First-principles data

transition-state theory on optB88-vdW//r2SCAN+rVV10 gives the reaction HfCp2Cl2 → C10H9Cl2Hf* + H* (by C-H scission; HfCp2Cl2 = dichlorobis(cyclopentadienyl)hafnium) at a full inhibitor layer of acetylacetone (enol) (bound by Hacac → C5H7O2* + ½ H2; 2.7 per nm²) on clean W(110) surface (1.48 nm² supercell, gas pressure 10 Pa) (remark: not checked against measurements; with estimated vibrations) a base-10 logarithm of the unimolecular rate constant from the adsorbed state in s⁻¹ at 250 °C of -15.1.

ωB97M-V/SMD//B3LYP-D4 gives the third intermediate in the aqueous cleavage of the Si-O bond of SiF3-OSi(OH)2F (a cluster model of SiO2) by acid hydrolysis with H3O⁺ (3 further explicit waters, etchant at 1 mol/L, associative path; at this point: adduct) a Wiberg bond index of the Si–O bond to the leaving group of 0.37, an IAO charge on the central Si atom of 2.06 e and a net atomic charge of the leaving O from IAO population analysis of -0.85 e.

harmonic transition-state theory on optB88-vdW//rev-vdW-DF2 predicts that RhCl(PF3)2* + Si* → Rh(PF3)2* + SiCl* on Rh(111) (10.2 Si/nm² precoverage) (supercell area of 1.57 nm²) (remark: the same calculation in rev-vdW-DF2 missed its lab check on clean surfaces' barriers; an adsorbed state may be short-lived; it may split as it lands; the surface itself rearranges; the barrier may be too low, as DFT didn't follow the whole path; may be too fast, as any rise to the separated fragments isn't counted) has a log10 of the forward rate constant in site⁻¹ s⁻¹ at 200 °C and unit coverages of 7.8, a log10 of the forward rate constant in site⁻¹ s⁻¹ at 300 °C and unit coverages of 8.6 and a log10 of the forward rate constant in site⁻¹ s⁻¹ at 400 °C and unit coverages of 9.3.

harmonic transition-state theory on r2SCAN+rVV10//rev-vdW-DF2 predicts that scission of surface-bound SiCl2CH3 into surface-bound CH3 and SiCl2 on Mo(110) (remark: the same calculation in rev-vdW-DF2 missed its lab check on barriers; the barrier may be far too high, as the path may not begin at the reactant's lowest pose; further bonds break past the saddle) has a log10 k_fwd (s⁻¹) at 200 °C of -16.2, a log10 k_fwd (s⁻¹) at 300 °C of -11.2, a log10 k_fwd (s⁻¹) at 400 °C of -7.6 and a log10 of the reverse reaction rate per site in s⁻¹ at unit coverages and 300 °C of -11.4.